Relaxed structures from a DFT study of the gas-phase protolysis Sc(acac)3 + HCl → Sc(acac)2Cl + Hacac; Hacac: acetylacetone (enol), acac: acetylacetonate

They can include metastable forms and fragments. Learned potentials proposed many of the starting structures.

A free molecule (10 C, 1 Cl, 14 H, 4 O and 1 Sc atoms, singlet), relaxed in ωB97X-D3(BJ):
30
pbc="F F F"
Sc 0.521 0.669 0.381
C -3.474 2.441 -0.057
H -3.077 3.467 -0.107
H -3.663 2.115 -1.091
H -4.413 2.437 0.511
C -2.423 1.548 0.551
O -1.317 1.484 -0.08
C -2.689 0.846 1.738
H -3.668 0.96 2.205
C -1.75 -0.006 2.344
C -2.096 -0.74 3.613
H -1.386 -0.438 4.399
H -1.959 -1.82 3.449
H -3.123 -0.543 3.949
O -0.581 -0.217 1.882
C 3.24 -2.743 -0.116
H 3.844 -3.167 -0.928
H 2.575 -3.517 0.297
H 3.9 -2.413 0.701
C 2.406 -1.572 -0.564
O 1.652 -1.054 0.325
C 2.482 -1.112 -1.89
H 3.153 -1.621 -2.581
C 1.723 -0.029 -2.364
C 1.84 0.413 -3.799
H 2.536 -0.209 -4.377
H 2.179 1.46 -3.818
H 0.842 0.386 -4.263
O 0.905 0.634 -1.644
Cl 1.82 2.342 1.332

The products' complex (15 C, 1 Cl, 22 H, 6 O and 1 Sc atoms, singlet), relaxed in ωB97X-D3(BJ):
45
pbc="F F F"
Sc -0.602 0.635 -0.378
C 0.293 -3.603 3.893
H 1.346 -3.683 4.204
H -0.132 -4.607 3.768
H -0.248 -3.072 4.692
C 0.208 -2.805 2.63
O 0.743 -1.606 2.745
C -0.385 -3.286 1.483
H -0.828 -4.281 1.505
C -0.495 -2.498 0.296
C -1.292 -2.985 -0.877
H -0.702 -2.852 -1.796
H -2.181 -2.337 -0.953
H -1.603 -4.032 -0.77
O 0.058 -1.37 0.225
C 0.837 2.003 3.566
H 0.746 2.93 4.146
H 1.898 1.719 3.484
H 0.321 1.184 4.092
C 0.257 2.123 2.179
O 0.337 1.082 1.455
C -0.318 3.338 1.76
H -0.333 4.169 2.465
C -0.843 3.55 0.475
C -1.404 4.898 0.101
H -0.89 5.262 -0.802
H -2.468 4.773 -0.156
H -1.306 5.637 0.907
O -0.881 2.664 -0.441
C -1.292 -0.781 -4.5
H -1.96 0.031 -4.826
H -1.935 -1.611 -4.167
H -0.672 -1.108 -5.345
C -0.475 -0.293 -3.329
O -1.14 0.073 -2.307
C 0.925 -0.256 -3.414
H 1.4 -0.596 -4.334
C 1.74 0.284 -2.395
C 3.233 0.373 -2.602
H 3.538 1.429 -2.529
H 3.737 -0.168 -1.787
H 3.554 -0.035 -3.57
O 1.305 0.727 -1.293
Cl -2.724 0.076 0.596
H 0.629 -1.097 1.904

The reactants' complex (15 C, 1 Cl, 22 H, 6 O and 1 Sc atoms, singlet), relaxed in ωB97X-D3(BJ):
45
pbc="F F F"
Sc 0.234 -0.058 0.021
C 1.98 -4.095 0.381
H 2.836 -3.778 0.996
H 2.333 -4.155 -0.66
H 1.635 -5.083 0.71
C 0.903 -3.042 0.469
O 1.242 -1.873 0.098
C -0.377 -3.385 0.937
H -0.563 -4.42 1.221
C -1.432 -2.46 1.052
C -2.781 -2.918 1.55
H -3.532 -2.712 0.771
H -3.056 -2.322 2.433
H -2.8 -3.986 1.804
O -1.339 -1.227 0.762
C 0.964 1.255 4.177
H 0.479 1.943 4.882
H 2.029 1.518 4.079
H 0.917 0.228 4.57
C 0.333 1.282 2.807
O 0.838 0.503 1.946
C -0.748 2.155 2.552
H -1.111 2.774 3.372
C -1.337 2.322 1.293
C -2.433 3.34 1.11
H -2.096 4.111 0.399
H -3.31 2.851 0.66
H -2.719 3.817 2.056
O -0.993 1.667 0.245
C -0.768 -0.221 -4.271
H -1.687 0.383 -4.217
H -1.063 -1.281 -4.238
H -0.246 -0.006 -5.213
C 0.068 0.099 -3.06
O -0.428 -0.241 -1.937
C 1.304 0.753 -3.208
H 1.639 1.001 -4.215
C 2.107 1.139 -2.123
C 3.404 1.869 -2.366
H 3.359 2.847 -1.862
H 4.225 1.301 -1.903
H 3.612 2.017 -3.434
O 1.816 0.921 -0.902
Cl -1.908 2.882 -2.426
H -1.534 2.282 -1.319
